Simulation summary

crystal, symmetry, system, method, remark, N(E) within ~0.2 eV of EF [states/eV per atom]
Au4InSnSb2, "I4/mmm, no. 139", "(100) surface plane, 8.5 Å film", r²SCAN, doubtful, 0.391